compound  space group  case  functional  defect formation energy at mid-gap under the most favorable growth conditions [eV]  ΔE_f of the interstitial (E_F at mid-gap, μ of the pure element) [eV]
As4 Cd1 In4 Se1  R3m, rhombohedral  interstitial Pd atom (Pd_i)  the study of a defect (r2SCAN+rVV10, against HSE06's band edges)  1.39  0.73